Calculated properties

[r²SCAN+rVV10] clean (0001) facet of Ru, HfCl4 adsorbed on a full inhibitor layer of butanoic acid (bound by nPrCOOH → C4H7O2* + ½ H2; 6.3 per nm²), less one molecule per cell,, supercell area of 1.57 nm²: shortest distance from the molecule's Hf to an inhibitor's C = 3.78 Å, height of the precursor's Hf relative to the undisturbed layer's topmost non-H atom = 3.0 Å, Bader charge of the adsorbate = 0.00 e
[r²SCAN+rVV10] bare W(110), HfCl4 adsorbed on a full inhibitor layer of C6H6 (bound by C6H6 → C6H5* + ½ H2; 2.7 per nm²), 1.48 nm² cell: shortest distance from the molecule's Hf to an inhibitor's C = 2.65 Å, height of the precursor's Hf relative to the undisturbed layer's topmost non-H atom = 2.5 Å, Bader charge of the adsorbate = -0.10 e
[r²SCAN+rVV10] a-Si3N4 with 4.3 NH2/nm² and 4.3 NH/nm², tetrakis(dimethylamido)hafnium adsorbed on a full inhibitor layer of acetic acid (bound by AcOH + NH2* → C2H3O2* + NH3; 4.3 per nm²), supercell area of 1.16 nm² (remark: one patch of a glass that a learned potential made; the slab has a lower form): shortest distance from the molecule's Hf to an inhibitor's C = 3.76 Å, height of the precursor's Hf relative to the undisturbed layer's topmost non-H atom = 2.0 Å, Bader charge of the adsorbate = 0.03 e